| Formula | Case | Method | Remark | Result |
|---|---|---|---|---|
| gaseous MoOI3 | 10 Pa diluted in 100 Pa N2 | unimolecular rate theory on ωB97M-V//PBE0-D3(BJ) | this method missed its lab check on main-group rates; unsure, as CCSD(T) disagrees | log10 of the upper limit to the total single-step unimolecular decomposition rate in s⁻¹ at 100 °C -9.7; log10 of the upper limit to the total single-step unimolecular decomposition rate in s⁻¹ at 200 °C -5.0; log10 of the upper limit to the total single-step unimolecular decomposition rate in s⁻¹ at 300 °C -2.1; log10 of the upper limit to the total single-step unimolecular decomposition rate in s⁻¹ at 400 °C -0.1; temperature at which the upper bound on the total single-step unimolecular decomposition rate constant reaches 0.01 s⁻¹ 305 °C |
| gaseous CoCp(CO)2 | 10 Pa diluted in 100 Pa N2 | unimolecular rate theory on CCSD(T)//PBE0-D3(BJ) | the same calculation in ωB97M-V missed its lab check on main-group rates; the fastest channel needs a change of spin, so may be far slower; a large T1 diagnostic | log10 of the upper limit to the total single-step unimolecular decomposition rate in s⁻¹ at 100 °C -6.3; log10 of the upper limit to the total single-step unimolecular decomposition rate in s⁻¹ at 200 °C -1.1; log10 of the upper limit to the total single-step unimolecular decomposition rate in s⁻¹ at 300 °C 2.2; log10 of the upper limit to the total single-step unimolecular decomposition rate in s⁻¹ at 400 °C 4.2; temperature at which the upper bound on the total single-step unimolecular decomposition rate constant reaches 0.01 s⁻¹ 180 °C |
| gaseous Rh(hfac)(CO)2 | 10 Pa in 100 Pa of N2, hfac: hexafluoroacetylacetonate | unimolecular rate theory on PBE0-D3(BJ) | the same calculation in ωB97M-V missed its lab check on main-group rates | log10 of the upper limit to the total single-step unimolecular decomposition rate in s⁻¹ at 100 °C -13.3; log10 of the upper limit to the total single-step unimolecular decomposition rate in s⁻¹ at 200 °C -6.6; log10 of the upper limit to the total single-step unimolecular decomposition rate in s⁻¹ at 300 °C -2.2; log10 of the upper limit to the total single-step unimolecular decomposition rate in s⁻¹ at 400 °C 0.8; temperature at which the upper bound on the total single-step unimolecular decomposition rate constant reaches 0.01 s⁻¹ 305 °C |
| gaseous MoO2Cl2 | 10 Pa diluted in 100 Pa N2 | unimolecular rate theory on r2SCAN-D4//PBE0-D3(BJ) | the same calculation in ωB97M-V missed its lab check on main-group rates | log10 of the upper limit to the total single-step unimolecular decomposition rate in s⁻¹ at 100 °C -42.9; log10 of the upper limit to the total single-step unimolecular decomposition rate in s⁻¹ at 200 °C -30.6; log10 of the upper limit to the total single-step unimolecular decomposition rate in s⁻¹ at 300 °C -22.7; log10 of the upper limit to the total single-step unimolecular decomposition rate in s⁻¹ at 400 °C -17.2 |
| gaseous AlBr2Cl | 10 Pa in 100 Pa of N2 | unimolecular rate theory on ωB97M-V//PBE0-D3(BJ) | this method missed its lab check on main-group rates | log10 of the upper limit to the total single-step unimolecular decomposition rate in s⁻¹ at 100 °C -42.5; log10 of the upper limit to the total single-step unimolecular decomposition rate in s⁻¹ at 200 °C -30.8; log10 of the upper limit to the total single-step unimolecular decomposition rate in s⁻¹ at 300 °C -23.3; log10 of the upper limit to the total single-step unimolecular decomposition rate in s⁻¹ at 400 °C -18.1 |
| gaseous SiBr3Cl | 10 Pa diluted in 100 Pa N2 | unimolecular rate theory on CCSD(T)//PBE0-D3(BJ) | the same calculation in ωB97M-V missed its lab check on main-group rates | log10 of the upper limit to the total single-step unimolecular decomposition rate in s⁻¹ at 100 °C -34.8; log10 of the upper limit to the total single-step unimolecular decomposition rate in s⁻¹ at 200 °C -24.2; log10 of the upper limit to the total single-step unimolecular decomposition rate in s⁻¹ at 300 °C -17.5; log10 of the upper limit to the total single-step unimolecular decomposition rate in s⁻¹ at 400 °C -12.9 |
| gaseous CH3CHCHC(CH3)O | 10 Pa diluted in 100 Pa N2 | unimolecular rate theory on ωB97M(2)//PBE0-D3(BJ) | the same calculation in ωB97M-V missed its lab check on main-group rates; faster routes may be missing | log10 of the upper limit to the total single-step unimolecular decomposition rate in s⁻¹ at 100 °C -31.1; log10 of the upper limit to the total single-step unimolecular decomposition rate in s⁻¹ at 200 °C -20.5; log10 of the upper limit to the total single-step unimolecular decomposition rate in s⁻¹ at 300 °C -13.6; log10 of the upper limit to the total single-step unimolecular decomposition rate in s⁻¹ at 400 °C -8.7; temperature at which the upper bound on the total single-step unimolecular decomposition rate constant reaches 0.01 s⁻¹ 615 °C |
| gaseous WCl6 | 10 Pa diluted in 100 Pa N2 | unimolecular rate theory on ωB97M(2)//PBE0-D3(BJ) | the same calculation in ωB97M-V missed its lab check on main-group rates; spin-orbit coupling is treated only roughly | log10 of the upper limit to the total single-step unimolecular decomposition rate in s⁻¹ at 100 °C -10.6; log10 of the upper limit to the total single-step unimolecular decomposition rate in s⁻¹ at 200 °C -4.7; log10 of the upper limit to the total single-step unimolecular decomposition rate in s⁻¹ at 300 °C -1.1; log10 of the upper limit to the total single-step unimolecular decomposition rate in s⁻¹ at 400 °C 1.1; temperature at which the upper bound on the total single-step unimolecular decomposition rate constant reaches 0.01 s⁻¹ 270 °C |
| gaseous BBr3 | 10 Pa diluted in 100 Pa N2 | unimolecular rate theory on ωB97M-V//PBE0-D3(BJ) | this method missed its lab check on main-group rates | log10 of the upper limit to the total single-step unimolecular decomposition rate in s⁻¹ at 100 °C -43.3; log10 of the upper limit to the total single-step unimolecular decomposition rate in s⁻¹ at 200 °C -31.5; log10 of the upper limit to the total single-step unimolecular decomposition rate in s⁻¹ at 300 °C -23.9; log10 of the upper limit to the total single-step unimolecular decomposition rate in s⁻¹ at 400 °C -18.6 |
| gaseous RuF4 | 10 Pa diluted in 100 Pa N2 | unimolecular rate theory on CCSD(T)//PBE0-D3(BJ) | the same calculation in ωB97M-V missed its lab check on main-group rates | log10 of the upper limit to the total single-step unimolecular decomposition rate in s⁻¹ at 100 °C -30.7; log10 of the upper limit to the total single-step unimolecular decomposition rate in s⁻¹ at 200 °C -21.2; log10 of the upper limit to the total single-step unimolecular decomposition rate in s⁻¹ at 300 °C -15.1; log10 of the upper limit to the total single-step unimolecular decomposition rate in s⁻¹ at 400 °C -10.9 |
| gaseous Al(hfac)(CH3)2 | 10 Pa in 100 Pa of N2, hfac: hexafluoroacetylacetonate | unimolecular rate theory on ωB97M(2)//PBE0-D3(BJ) | the same calculation in ωB97M-V missed its lab check on main-group rates; faster routes may be missing | log10 of the upper limit to the total single-step unimolecular decomposition rate in s⁻¹ at 100 °C -18.7; log10 of the upper limit to the total single-step unimolecular decomposition rate in s⁻¹ at 200 °C -10.9; log10 of the upper limit to the total single-step unimolecular decomposition rate in s⁻¹ at 300 °C -5.8; log10 of the upper limit to the total single-step unimolecular decomposition rate in s⁻¹ at 400 °C -2.2; temperature at which the upper bound on the total single-step unimolecular decomposition rate constant reaches 0.01 s⁻¹ 410 °C |
| gaseous ZrF3 | 10 Pa diluted in 100 Pa N2 | unimolecular rate theory on r2SCAN-D4//PBE0-D3(BJ) | the same calculation in ωB97M-V missed its lab check on main-group rates; a ground state's spin is unsure | log10 of the upper limit to the total single-step unimolecular decomposition rate in s⁻¹ at 100 °C -78.5; log10 of the upper limit to the total single-step unimolecular decomposition rate in s⁻¹ at 200 °C -59.0; log10 of the upper limit to the total single-step unimolecular decomposition rate in s⁻¹ at 300 °C -46.4; log10 of the upper limit to the total single-step unimolecular decomposition rate in s⁻¹ at 400 °C -37.6 |
| gaseous F2 | 10 Pa diluted in 100 Pa N2 | unimolecular rate theory on r2SCAN-D4//PBE0-D3(BJ) | the same calculation in ωB97M-V missed its lab check on main-group rates | log10 of the upper limit to the total single-step unimolecular decomposition rate in s⁻¹ at 100 °C -14.1; log10 of the upper limit to the total single-step unimolecular decomposition rate in s⁻¹ at 200 °C -9.7; log10 of the upper limit to the total single-step unimolecular decomposition rate in s⁻¹ at 300 °C -6.8; log10 of the upper limit to the total single-step unimolecular decomposition rate in s⁻¹ at 400 °C -4.8; temperature at which the upper bound on the total single-step unimolecular decomposition rate constant reaches 0.01 s⁻¹ 620 °C |
| gaseous SiI3OC(CH3)(CHC(CH3)(O)) | 10 Pa diluted in 100 Pa N2 | unimolecular rate theory on ωB97M(2)//PBE0-D3(BJ) | the same calculation in ωB97M-V missed its lab check on main-group rates; faster routes may be missing | log10 of the upper limit to the total single-step unimolecular decomposition rate in s⁻¹ at 100 °C -3.4; log10 of the upper limit to the total single-step unimolecular decomposition rate in s⁻¹ at 200 °C 0.9; log10 of the upper limit to the total single-step unimolecular decomposition rate in s⁻¹ at 300 °C 3.6; log10 of the upper limit to the total single-step unimolecular decomposition rate in s⁻¹ at 400 °C 5.5; temperature at which the upper bound on the total single-step unimolecular decomposition rate constant reaches 0.01 s⁻¹ 130 °C |
| gaseous TiCl3 | 10 Pa diluted in 100 Pa N2 | unimolecular rate theory on ωB97M-V//PBE0-D3(BJ) | this method missed its lab check on main-group rates | log10 of the upper limit to the total single-step unimolecular decomposition rate in s⁻¹ at 100 °C -44.9; log10 of the upper limit to the total single-step unimolecular decomposition rate in s⁻¹ at 200 °C -32.7; log10 of the upper limit to the total single-step unimolecular decomposition rate in s⁻¹ at 300 °C -24.8; log10 of the upper limit to the total single-step unimolecular decomposition rate in s⁻¹ at 400 °C -19.3 |
| gaseous Pt(acac)2 | 10 Pa in 100 Pa of N2, acac: acetylacetonate | unimolecular rate theory on r2SCAN-D4//PBE0-D3(BJ) | the same calculation in ωB97M-V missed its lab check on main-group rates | log10 of the upper limit to the total single-step unimolecular decomposition rate in s⁻¹ at 100 °C -20.5; log10 of the upper limit to the total single-step unimolecular decomposition rate in s⁻¹ at 200 °C -11.6; log10 of the upper limit to the total single-step unimolecular decomposition rate in s⁻¹ at 300 °C -5.7; log10 of the upper limit to the total single-step unimolecular decomposition rate in s⁻¹ at 400 °C -1.6; temperature at which the upper bound on the total single-step unimolecular decomposition rate constant reaches 0.01 s⁻¹ 390 °C |
| gaseous Ni(iPr-dad)2 | 10 Pa in 100 Pa of N2, iPr-dad: 1,4-diisopropyl-1,4-diazabutadiene | unimolecular rate theory on ωB97M-V//PBE0-D3(BJ) | this method missed its lab check on main-group rates; the fastest channel needs a change of spin, so may be far slower; spin-contaminated; a ground state's spin is unsure | log10 of the upper limit to the total single-step unimolecular decomposition rate in s⁻¹ at 100 °C -11.6; log10 of the upper limit to the total single-step unimolecular decomposition rate in s⁻¹ at 200 °C -4.8; log10 of the upper limit to the total single-step unimolecular decomposition rate in s⁻¹ at 300 °C -0.2; log10 of the upper limit to the total single-step unimolecular decomposition rate in s⁻¹ at 400 °C 3.0; temperature at which the upper bound on the total single-step unimolecular decomposition rate constant reaches 0.01 s⁻¹ 255 °C |
| gaseous ZnBr2 | 10 Pa in 100 Pa of N2 | unimolecular rate theory on r2SCAN-D4//PBE0-D3(BJ) | the same calculation in ωB97M-V missed its lab check on main-group rates | log10 of the upper limit to the total single-step unimolecular decomposition rate in s⁻¹ at 100 °C -39.9; log10 of the upper limit to the total single-step unimolecular decomposition rate in s⁻¹ at 200 °C -29.2; log10 of the upper limit to the total single-step unimolecular decomposition rate in s⁻¹ at 300 °C -22.3; log10 of the upper limit to the total single-step unimolecular decomposition rate in s⁻¹ at 400 °C -17.5 |
| gaseous BH2OC(CF3)(CHC(CF3)(O)) | 10 Pa in 100 Pa of N2 | unimolecular rate theory on ωB97M(2)//PBE0-D3(BJ) | the same calculation in ωB97M-V missed its lab check on main-group rates; faster routes may be missing | log10 of the upper limit to the total single-step unimolecular decomposition rate in s⁻¹ at 100 °C -10.7; log10 of the upper limit to the total single-step unimolecular decomposition rate in s⁻¹ at 200 °C -5.1; log10 of the upper limit to the total single-step unimolecular decomposition rate in s⁻¹ at 300 °C -1.3; log10 of the upper limit to the total single-step unimolecular decomposition rate in s⁻¹ at 400 °C 1.3; temperature at which the upper bound on the total single-step unimolecular decomposition rate constant reaches 0.01 s⁻¹ 280 °C |
| gaseous SiF4 | 10 Pa diluted in 100 Pa N2 | unimolecular rate theory on PBE0-D3(BJ) | the same calculation in ωB97M-V missed its lab check on main-group rates | log10 of the upper limit to the total single-step unimolecular decomposition rate in s⁻¹ at 100 °C -73.6; log10 of the upper limit to the total single-step unimolecular decomposition rate in s⁻¹ at 200 °C -54.6; log10 of the upper limit to the total single-step unimolecular decomposition rate in s⁻¹ at 300 °C -42.3; log10 of the upper limit to the total single-step unimolecular decomposition rate in s⁻¹ at 400 °C -33.7 |
| gaseous (CH3)2NNH2 | 10 Pa in 100 Pa of N2 | unimolecular rate theory on ωB97M-V//PBE0-D3(BJ) | this method missed its lab check on main-group rates | log10 of the upper limit to the total single-step unimolecular decomposition rate in s⁻¹ at 100 °C -17.2; log10 of the upper limit to the total single-step unimolecular decomposition rate in s⁻¹ at 200 °C -9.6; log10 of the upper limit to the total single-step unimolecular decomposition rate in s⁻¹ at 300 °C -4.9; log10 of the upper limit to the total single-step unimolecular decomposition rate in s⁻¹ at 400 °C -1.7; temperature at which the upper bound on the total single-step unimolecular decomposition rate constant reaches 0.01 s⁻¹ 390 °C |
| gaseous AlBr2I | 10 Pa diluted in 100 Pa N2 | unimolecular rate theory on CCSD(T)//PBE0-D3(BJ) | the same calculation in ωB97M-V missed its lab check on main-group rates | log10 of the upper limit to the total single-step unimolecular decomposition rate in s⁻¹ at 100 °C -32.0; log10 of the upper limit to the total single-step unimolecular decomposition rate in s⁻¹ at 200 °C -22.7; log10 of the upper limit to the total single-step unimolecular decomposition rate in s⁻¹ at 300 °C -16.6; log10 of the upper limit to the total single-step unimolecular decomposition rate in s⁻¹ at 400 °C -12.5 |
| gaseous cyclo[CH2CH2CH2CH2CH2CH2CH2CH2] | 10 Pa diluted in 100 Pa N2 | unimolecular rate theory on ωB97M-V//PBE0-D3(BJ) | this method missed its lab check on main-group rates; faster routes may be missing | log10 of the upper limit to the total single-step unimolecular decomposition rate in s⁻¹ at 100 °C -37.3; log10 of the upper limit to the total single-step unimolecular decomposition rate in s⁻¹ at 200 °C -25.7; log10 of the upper limit to the total single-step unimolecular decomposition rate in s⁻¹ at 300 °C -18.1; log10 of the upper limit to the total single-step unimolecular decomposition rate in s⁻¹ at 400 °C -12.8; temperature at which the upper bound on the total single-step unimolecular decomposition rate constant reaches 0.01 s⁻¹ 765 °C |
| gaseous CHCCHO | 10 Pa diluted in 100 Pa N2 | unimolecular rate theory on CCSD(T)//PBE0-D3(BJ) | the same calculation in ωB97M-V missed its lab check on main-group rates; faster routes may be missing | log10 of the upper limit to the total single-step unimolecular decomposition rate in s⁻¹ at 100 °C -36.6; log10 of the upper limit to the total single-step unimolecular decomposition rate in s⁻¹ at 200 °C -25.6; log10 of the upper limit to the total single-step unimolecular decomposition rate in s⁻¹ at 300 °C -18.5; log10 of the upper limit to the total single-step unimolecular decomposition rate in s⁻¹ at 400 °C -13.7 |
| gaseous RuOF3 | 10 Pa in 100 Pa of N2 | unimolecular rate theory on r2SCAN-D4//PBE0-D3(BJ) | the same calculation in ωB97M-V missed its lab check on main-group rates; a ground state's spin is unsure | log10 of the upper limit to the total single-step unimolecular decomposition rate in s⁻¹ at 100 °C -31.1; log10 of the upper limit to the total single-step unimolecular decomposition rate in s⁻¹ at 200 °C -21.3; log10 of the upper limit to the total single-step unimolecular decomposition rate in s⁻¹ at 300 °C -15.1; log10 of the upper limit to the total single-step unimolecular decomposition rate in s⁻¹ at 400 °C -10.9 |
| gaseous Sc(Me-amd)3 | 10 Pa in 100 Pa of N2, Me-amd: N,N'-dimethylacetamidinate | unimolecular rate theory on ωB97M-V//PBE0-D3(BJ) | this method missed its lab check on main-group rates | log10 of the upper limit to the total single-step unimolecular decomposition rate in s⁻¹ at 100 °C -20.7; log10 of the upper limit to the total single-step unimolecular decomposition rate in s⁻¹ at 200 °C -12.4; log10 of the upper limit to the total single-step unimolecular decomposition rate in s⁻¹ at 300 °C -7.0; log10 of the upper limit to the total single-step unimolecular decomposition rate in s⁻¹ at 400 °C -3.2; temperature at which the upper bound on the total single-step unimolecular decomposition rate constant reaches 0.01 s⁻¹ 455 °C |
| gaseous Cu(hfac)(cod) | 10 Pa in 100 Pa of N2, cod: 1,5-cyclooctadiene, hfac: hexafluoroacetylacetonate | unimolecular rate theory on ωB97M(2)//PBE0-D3(BJ) | the same calculation in ωB97M-V missed its lab check on main-group rates; faster routes may be missing | log10 of the upper limit to the total single-step unimolecular decomposition rate in s⁻¹ at 100 °C -8.9; log10 of the upper limit to the total single-step unimolecular decomposition rate in s⁻¹ at 200 °C -2.8; log10 of the upper limit to the total single-step unimolecular decomposition rate in s⁻¹ at 300 °C 1.1; log10 of the upper limit to the total single-step unimolecular decomposition rate in s⁻¹ at 400 °C 3.8; temperature at which the upper bound on the total single-step unimolecular decomposition rate constant reaches 0.01 s⁻¹ 220 °C |
| gaseous CF2CO | 10 Pa diluted in 100 Pa N2 | unimolecular rate theory on PBE0-D3(BJ) | the same calculation in ωB97M-V missed its lab check on main-group rates; faster routes may be missing | log10 of the upper limit to the total single-step unimolecular decomposition rate in s⁻¹ at 100 °C 2.7; log10 of the upper limit to the total single-step unimolecular decomposition rate in s⁻¹ at 200 °C 4.1; log10 of the upper limit to the total single-step unimolecular decomposition rate in s⁻¹ at 300 °C 4.9; log10 of the upper limit to the total single-step unimolecular decomposition rate in s⁻¹ at 400 °C 5.4 |
| gaseous Ru(PF3)5 | 10 Pa diluted in 100 Pa N2 | unimolecular rate theory on r2SCAN-D4//PBE0-D3(BJ) | the same calculation in ωB97M-V missed its lab check on main-group rates | log10 of the upper limit to the total single-step unimolecular decomposition rate in s⁻¹ at 100 °C -6.2; log10 of the upper limit to the total single-step unimolecular decomposition rate in s⁻¹ at 200 °C -0.7; log10 of the upper limit to the total single-step unimolecular decomposition rate in s⁻¹ at 300 °C 2.9; log10 of the upper limit to the total single-step unimolecular decomposition rate in s⁻¹ at 400 °C 5.3; temperature at which the upper bound on the total single-step unimolecular decomposition rate constant reaches 0.01 s⁻¹ 170 °C |
| gaseous WOCl | 10 Pa in 100 Pa of N2 | unimolecular rate theory on ωB97M-V//PBE0-D3(BJ) | this method missed its lab check on main-group rates; spin-orbit coupling is treated only roughly; a ground state's spin is unsure | log10 of the upper limit to the total single-step unimolecular decomposition rate in s⁻¹ at 100 °C -50.6; log10 of the upper limit to the total single-step unimolecular decomposition rate in s⁻¹ at 200 °C -37.9; log10 of the upper limit to the total single-step unimolecular decomposition rate in s⁻¹ at 300 °C -29.7; log10 of the upper limit to the total single-step unimolecular decomposition rate in s⁻¹ at 400 °C -23.9 |
| gaseous IrF5 | 10 Pa in 100 Pa of N2 | unimolecular rate theory on PBE0-D3(BJ) | the same calculation in ωB97M-V missed its lab check on main-group rates | log10 of the upper limit to the total single-step unimolecular decomposition rate in s⁻¹ at 100 °C -8.5; log10 of the upper limit to the total single-step unimolecular decomposition rate in s⁻¹ at 200 °C -3.7; log10 of the upper limit to the total single-step unimolecular decomposition rate in s⁻¹ at 300 °C -0.8; log10 of the upper limit to the total single-step unimolecular decomposition rate in s⁻¹ at 400 °C 1.0; temperature at which the upper bound on the total single-step unimolecular decomposition rate constant reaches 0.01 s⁻¹ 255 °C |
| gaseous HCN | 10 Pa in 100 Pa of N2 | unimolecular rate theory on ωB97M-V//PBE0-D3(BJ) | this method missed its lab check on main-group rates; unsure, as CCSD(T) disagrees | log10 of the upper limit to the total single-step unimolecular decomposition rate in s⁻¹ at 100 °C -66.4; log10 of the upper limit to the total single-step unimolecular decomposition rate in s⁻¹ at 200 °C -50.3; log10 of the upper limit to the total single-step unimolecular decomposition rate in s⁻¹ at 300 °C -39.7; log10 of the upper limit to the total single-step unimolecular decomposition rate in s⁻¹ at 400 °C -32.4 |